When [Ni(C5H5N)(H2O)5]²⁺ in aqueous solution (octahedral, triplet, ligand bound by 1 ring N; ligand, in any protonation state: pyridine) is calculated with ωB97M-V/SMD//B3LYP-D4 with no outer waters, the IAO net charge q(Ni) is 1.39 e, the intrinsic atomic orbital charge on the pyridine ligand is 0.14 e, the mean IAO fragment charge per aquo ligand is 0.09 e, the IAO charge on the most positive H is 0.435 e and the spin population ρs(Ni) is 1.77. We ran optB88-vdW//r2SCAN+rVV10 on the reaction nPrCOOH → C4H7O2* + H* (by C-H scission; nPrCOOH = butanoic acid) on bare Mo(110) (1.12 nm² cell) (remark: r2SCAN+rVV10 missed its lab check on barriers) and found that its activation energy from the adsorbed state is 0.62 eV and its saddle-point energy relative to the isolated reactants is -1.22 eV. When a Cl atom (bonded to 3 In of the surface) of reacted MoO2Cl2 (split into ClMoO2 (on In and O) and Cl (on In)) on bare bixbyite In2O3(111) (coverage 0.56 per nm²) is calculated with HSE06 ΔSCF on r2SCAN+rVV10 geometries (remark: its lab check passed, but had no case like this; other products may be lower), the Cl 2p3/2 BE (vs. E_vac of the adsorbate-free surface, one-point calibration to experiment) is 204.31 eV. We ran LAK on r2SCAN geometries on 4H-SiC:N (P63mc, [N] = 1.0×10²¹ cm⁻³, 2.08% of C sites) (periodic array of neutral dopants, site beside 4 Si (quasi-cubic), at the undoped r2SCAN lattice, site symmetry 3m, no spin-orbit coupling) (remark: the same calculation in HSE06 missed its lab check; another form is close in energy, and other methods may prefer it) and found that its electron effective mass from the plasma frequency (undoped host, rigid bands, same n) is 0.443 m₀ and its unscreened plasma frequency ħω_p (rigid-band model of the undoped host, same electron density) is 1.77 eV. When a Pca2_1 HfO2 (011) slab in vacuum (8 cation layers) (polar axis c, at -3% biaxial strain, bare) is calculated with r2SCAN+rVV10 (remark: not checked against measurements; it may have no barrier to the lower form; only metastable), the vacuum-level shift on going from the negatively to the positively polarised face is -1.51 eV. We ran rev-vdW-DF2 on Ru5Si3 (ruthenium silicide) (space group Pbam, #55) (remark: not checked against measurements) and found that its harmonic ΔG of formation at 200 °C is -0.415 eV atom⁻¹, its harmonic ΔG of formation at 300 °C is -0.418 eV atom⁻¹ and its harmonic ΔG of formation at 400 °C is -0.421 eV atom⁻¹. We ran LDA on r2SCAN+rVV10 geometries on an isolated AlN(0001) slab of 7 cation planes built from the P6_3mc wurtzite phase (2×2 cell, with 3 × (OH⁻ added on the positive face and H⁺ added on the negative face) per 33 Å² cell) (remark: not checked against measurements) and found that its surface energy (mean of both faces, relative to the crystal and free H2O at 0 K) is -0.2 J m⁻², its energy with respect to bulk wurtzite (P63mc) and gas-phase H2O at 0 K is -32.8 meV per cation and its reaction energy relative to the bare film per pair of charges added to the surfaces, with uptake of H2O (negative if favorable) is -5.514 eV. We ran r2SCAN+rVV10 on a full inhibitor layer of pinacolborane (bound by HBpin + H* → BC6H12O2* + H2) on amorphous SiO2 with 4.1 OH per nm² (1.45 nm² cell, 2.8 molecules per nm²) (remark: one patch of a glass that a learned potential made; sensitive to the site; the slab has a lower form; this layer may not form) and found that its average boron–oxygen distance for the bonds that attach the adsorbate to the surface is 1.36 Å, its Bader charge of the largest adsorbed moiety of a molecule, averaged over the molecules is 0.82 e and its change in cell dipole moment relative to the uninhibited surface, positive with the positive end outward is 0.96 e Å. We ran ωB97M-V//ωB97X-D3(BJ) on the gas-phase dissociative ionization e⁻ + BrF → Br⁺ + F + 2 e⁻ (remark: not checked against measurements) and found that its thermochemical reaction threshold ΔE(0 K) is 14.20 eV. We ran transition-state theory on optB88-vdW//r2SCAN+rVV10 on trimethylindium adsorbed on bare TiN(100) (1.16 nm² cell) (remark: not checked against measurements) and found that its Arrhenius activation energy for molecular desorption (250 °C) is 1.17 eV, its 150 °C rate constant for desorption as the intact molecule, as log10(k/s⁻¹) is 4.2, its 250 °C rate constant for desorption as the intact molecule, as log10(k/s⁻¹) is 6.8, its 350 °C rate constant for desorption as the intact molecule, as log10(k/s⁻¹) is 8.6 and its 450 °C rate constant for desorption as the intact molecule, as log10(k/s⁻¹) is 9.9. We ran ωB97M-V/SMD//B3LYP-D4 with 12 explicit outer waters on [Ga(CH3N5)2(OH)2(H2O)2]⁺ in aqueous solution (octahedral, singlet, ligand bound by 2 ring N, protonated at ring N ×2; ligand, in any protonation state: 5-aminotetrazolate) (remark: a structure keeps a stray imaginary mode) and found that its Σq_IAO(outer H2O) is 0.33 e. When Ba3Ge2N2 (space group P21/m, #11) (r2SCAN structure, axes b < a < c) is calculated with PBEsol + Boltzmann transport with a constant mean free path (remark: the same calculation in r2SCAN missed its lab check; without dispersion, so weakly bound layers or chains may lie too far apart; so anisotropic that a polycrystal's value can lie far from the mean; numerically unsure, as it hardly conducts in one direction), the Hall carrier density at 295 K from the absolute value of the average Hall coefficient is 0.672 ×10²² cm⁻³. When the gas-phase dissociation SiCl(OH)2 → SiCl(OH) + OH is calculated with CCSD(T)//ωB97X-D3(BJ) (remark: not checked against measurements), the bond strength (BDE, 0 K) is 3.42 eV. We ran HISS on strained In0.5Al0.5As/In0.5Ga0.5As(001) heterojunction with pseudomorphic In0.5Al0.5As (interface 2) (remark: the alloy is an ordered stand-in; the same calculation in HSE06 missed its lab check) and found that its valence band offset (VBM of In0.5Ga0.5As less that of In0.5Al0.5As) is 0.24 eV. We ran B2GP-PLYP-D3(BJ)//ωB97X-D3(BJ) on gaseous TiMeCl3 (name: trichloro(methyl)titanium) (remark: not checked against measurements) and found that its ionization energy without geometry relaxation is 10.64 eV, its ionization energy (adiabatic) is 9.74 eV, its EA_vert is 1.57 eV, its adiabatic electron affinity is 2.12 eV and its E(neutral) − E(anion) at the anion's equilibrium geometry is 2.53 eV. We ran optB88-vdW//rev-vdW-DF2 on the reaction Ru(CH2CHCH2)2(cod)(g) + 28 N2O(g) → Ru(s) + 14 CO2(g) + 11 H2(g) + 28 N2(g) (cod: 1,5-cyclooctadiene) (remark: this method missed its lab check, putting depositions too far uphill) and found that its ΔE_rxn (electronic) is -65.21 eV, its free energy of reaction, ΔGr, at 200 °C and a partial pressure of 1 bar for each gas is -84.69 eV, its free energy of reaction, ΔGr, at 300 °C and a partial pressure of 1 bar for each gas is -88.07 eV and its free energy of reaction, ΔGr, at 400 °C and a partial pressure of 1 bar for each gas is -91.53 eV.